Pt3Ni5GeSi3 in Pm, #6, neutral Va_Pt defect (10-fold site), supercell size: 24 atoms
functional: r2SCAN meta-GGA
remark: doubtful: a label or description may not fit the structure that was computed
average outward displacement of the defect's nearest neighbors: -0.134 angstrom

MgAu2Sn in P4/mmm, #123, neutral Mg_Sn defect, supercell size: 32 atoms
functional: r2SCAN meta-GGA
average outward displacement of the defect's nearest neighbors: -0.103 angstrom
largest displacement magnitude among host-lattice atoms: 0.141 angstrom

Pt4Ni3 in R3, #146, neutral Va_Pt defect (site 1 of 2), supercell size: 28 atoms
functional: DFT (PBEsol)
average outward displacement of the defect's nearest neighbors: -0.052 angstrom
largest displacement magnitude among host-lattice atoms: 0.079 angstrom

Na3MoO3F3 in R3, #146, neutral Va_Na defect (site 3 of 3), supercell size: 30 atoms
functional: r2SCAN meta-GGA
average outward displacement of the defect's nearest neighbors: 0.135 angstrom
largest displacement magnitude among host-lattice atoms: 0.171 angstrom

CaIrAl4Si2 in P4/mmm, neutral Si-on-Al antisite, 32-atom cell
functional: r2SCAN meta-GGA
average outward displacement of the defect's nearest neighbors: -0.012 angstrom
largest displacement magnitude among host-lattice atoms: 0.077 angstrom

RbNaMg2Bi2 in P4mm, neutral Na vacancy, 24-atom cell
functional: r2SCAN meta-GGA
average outward displacement of the defect's nearest neighbors: -0.013 angstrom
largest displacement magnitude among host-lattice atoms: 0.077 angstrom

AcScTeO6 in P312, #149, neutral Va_O defect, supercell size: 27 atoms
functional: r2SCAN meta-GGA
average outward displacement of the defect's nearest neighbors: 0.053 angstrom
largest displacement magnitude among host-lattice atoms: 0.332 angstrom

ZnPo in F-43m, neutral Po vacancy, 32-atom cell
functional: r2SCAN meta-GGA
average outward displacement of the defect's nearest neighbors: -0.719 angstrom
largest displacement magnitude among host-lattice atoms: 0.719 angstrom

Mg5IrPt4 in P4/mmm, #123, neutral Mg_Pt defect (next to 8 Mg and 6 Pt), supercell size: 40 atoms
functional: r2SCAN meta-GGA
remark: doubtful: the result may have an error that comes from the set-up or the analysis
average outward displacement of the defect's nearest neighbors: 0.055 angstrom

MgZr4InC2 in P-6m2, #187, neutral Va_In defect, supercell size: 32 atoms
functional: r2SCAN meta-GGA
average outward displacement of the defect's nearest neighbors: 0.001 angstrom
largest displacement magnitude among host-lattice atoms: 0.033 angstrom

ScRu2Ge2 in I4/mmm, neutral Ru-on-Sc antisite, 25-atom cell
functional: r2SCAN meta-GGA
average outward displacement of the defect's nearest neighbors: 0.009 angstrom
largest displacement magnitude among host-lattice atoms: 0.190 angstrom

Mo2Ir5Pt in Amm2, #38, neutral Pt_Ir defect (site 3 of 3), supercell size: 32 atoms
functional: r2SCAN meta-GGA
average outward displacement of the defect's nearest neighbors: 0.018 angstrom
largest displacement magnitude among host-lattice atoms: 0.026 angstrom

Ti2CrCo in P4/mmm, #123, neutral Va_Co defect, supercell size: 32 atoms
functional: r2SCAN meta-GGA
average outward displacement of the defect's nearest neighbors: -0.097 angstrom
largest displacement magnitude among host-lattice atoms: 0.099 angstrom

La2YPt4Ga3 in C222, #21, neutral Ga_Pt defect (site 3 of 3), supercell size: 30 atoms
functional: DFT (PBEsol)
average outward displacement of the defect's nearest neighbors: 0.011 angstrom
largest displacement magnitude among host-lattice atoms: 0.128 angstrom

ordered InP0.375As0.625 in R3m, #160, neutral Va_In defect (site 3 of 8), supercell size: 48 atoms
functional: r2SCAN meta-GGA
average outward displacement of the defect's nearest neighbors: -0.070 angstrom
largest displacement magnitude among host-lattice atoms: 0.122 angstrom

Sc4Al3N7 in Cm, neutral Sc vacancy (site 1 of 4), 42-atom cell
functional: r2SCAN meta-GGA
average outward displacement of the defect's nearest neighbors: 0.128 angstrom
largest displacement magnitude among host-lattice atoms: 0.196 angstrom